DFT results

At the r2SCAN level, carbon in an interstitial position (C<sub>i</sub>) in m-hafnium oxide (net spin moment: 0 μB for charge +4, 1 μB for charge +3, metastable defect configuration for charge +3) (remark: one charge is never the lowest (negative U); the host also self-traps holes; such values missed their lab check) shows a photoluminescence linewidth at 0 K for recombination of a valence-band hole with the defect in charge state +3 of 0.52 eV.

According to HSE06, antimony incorporated on the nitrogen sublattice (Sb<sub>N</sub>) in beta-silicon nitride (N site with Si coordination number 3 and average bond distance 1.74 Å, supercell moment 0 μB for charge +4, 1 μB for charge +3) (remark: it has rearranged away from the named sites; an unsure charge correction; such values missed their lab check) has a FWHM at 0 K of the luminescence from electron capture by a centre of charge +4 of 0.49 eV.

According to DD-r2SCAN, a vacancy of Si next to interstitial Li in diamond cubic Si (space group Fd-3m) (net spin 2 μB at charge +1 and 3 μB at charge 0) (remark: the spin is unsure; such values missed their lab check) has a FWHM at 0 K of the luminescence from electron capture by a centre of charge +1 of 0.13 eV.

At the r2SCAN level, osmium incorporated on the silicon sublattice (Os<sub>Si</sub>) in 4H-silicon carbide (cubic-like Si lattice site (k), N↑ − N↓ = 1 at charge +1 and 0 at charge 0 (moments in μB), local-minimum but not lowest-energy structure at charge 0) (remark: such values missed their lab check) shows a FWHM at 0 K of the luminescence from electron capture by a centre of charge +1 of 0.33 eV and a photoluminescence linewidth at 0 K for recombination of a valence-band hole with the defect in charge state 0 of 0.33 eV.